We ran r2SCAN on Cd2GeP4Sn (I-4, tetragonal) (+3.6% biaxial strain in (100), no Poisson relaxation) and found that its energy difference ΔE with respect to the unstrained lattice is 27.40 meV per atom and its mean in-plane normal stress in the tension-positive convention is 4.696 GPa.
We ran HSE06 on lead chloride (P21/m, monoclinic) (+1.5% biaxial strain in (100), no Poisson relaxation) and found that its energy difference ΔE with respect to the unstrained lattice is 2.021 meV per atom and its mean in-plane normal stress in the tension-positive convention is 0.680 GPa.
When AgLiNaSb (P63mc, hexagonal) (+1% (0001) biaxial strain) is calculated with AM05, the energy difference ΔE with respect to the unstrained lattice is 1.016 meV per atom and the mean in-plane normal stress in the tension-positive convention is 0.833 GPa.
We ran BEEF-vdW on indium vanadate-V (-3% (001) biaxial strain) and found that its energy difference ΔE with respect to the unstrained lattice is 17.48 meV per atom and its mean in-plane normal stress in the tension-positive convention is -8.140 GPa.
When atokite (Pd3Sn) (+1.5% (111) biaxial strain) is calculated with PET-OMAD-S (machine-learned potential), the energy difference ΔE with respect to the unstrained lattice is 5.685 meV per atom and the mean in-plane normal stress in the tension-positive convention is 3.689 GPa.
When indium antimonide-I (+3% (111) biaxial strain) is calculated with PBEsol, the energy difference ΔE with respect to the unstrained lattice is 15.99 meV per atom and the mean in-plane normal stress in the tension-positive convention is 2.385 GPa.
When ZrNi4Ag (F-43m) (+1.2% biaxial strain in the (001) plane) is calculated with PET-OMAD-S (machine-learned potential), the energy difference ΔE with respect to the unstrained lattice is 3.241 meV per atom and the mean in-plane normal stress in the tension-positive convention is 3.320 GPa.
When ZnWO4 (P2/c) (+1% uniaxial strain along [010]) is calculated with PBEsol, the energy difference ΔE with respect to the unstrained lattice is 0.462 meV per atom and the uniaxial stress σ (positive in tension) is 1.344 GPa.
When CuNbO3 (C2/m, monoclinic) (+2.4% (001) biaxial strain) is calculated with PET-OMAD-S+D3(BJ) (machine-learned potential), the energy difference ΔE with respect to the unstrained lattice is 4.855 meV per atom and the mean in-plane normal stress in the tension-positive convention is 2.358 GPa.
When IO6PtRb (P312, trigonal) (+1.6% (11-20) biaxial strain) is calculated with r2SCAN, the energy difference ΔE with respect to the unstrained lattice is 2.500 meV per atom and the mean in-plane normal stress in the tension-positive convention is 1.491 GPa.
When CaP2Zn2 (P-3m1, trigonal) (-3% (0001) biaxial strain) is calculated with PET-OMat-S (machine-learned potential), the energy difference ΔE with respect to the unstrained lattice is 18.65 meV per atom and the mean in-plane normal stress in the tension-positive convention is -5.435 GPa.
We ran r2SCAN on InGa5Bi6 (P3m1) (-3% biaxial strain in the (0001) plane) (remark: doubtful) and found that its energy difference ΔE with respect to the unstrained lattice is 16.48 meV per atom.
When Ba2Bi2O2S3 (C2/m, monoclinic) (-1.5% (100) biaxial strain) is calculated with optB88-vdW, the energy difference ΔE with respect to the unstrained lattice is 2.799 meV per atom and the mean in-plane normal stress in the tension-positive convention is -1.189 GPa.
We ran PET-MAD-S 1.6 (machine-learned potential) on Br6Li2RbSb (R-3, rhombohedral) (+1.6% (0001) biaxial strain) and found that its energy difference ΔE with respect to the unstrained lattice is 1.670 meV per atom and its mean in-plane normal stress in the tension-positive convention is 0.480 GPa.
We ran MACE-MPA-0 (machine-learned potential) on AgCsKSb (P21/m, monoclinic) (-2.4% (001) biaxial strain) and found that its energy difference ΔE with respect to the unstrained lattice is 2.242 meV per atom and its mean in-plane normal stress in the tension-positive convention is -0.279 GPa.
We ran r2SCAN on ZnSnSb2 (I-42d) (-2% uniaxial strain along [110]) and found that its energy difference ΔE with respect to the unstrained lattice is 3.039 meV per atom and its uniaxial stress σ (positive in tension) is -1.548 GPa.